Computed values

* tetragonal Cr5Ge (space group P42/mmc, #131): r²SCAN volumetric mass density 7.72 g/cm^3, E_compound − E_competing phases 197 meV/atom, cohesive energy 3.36 eV per atom, density of states at the Fermi level 0.81 per eV per atom
* monoclinic CoWO3(CO3) (space group P21/c, #14): r2SCAN+U+rVV10 volumetric mass density 6.21 g/cm^3, E_compound − E_competing phases 51 meV/atom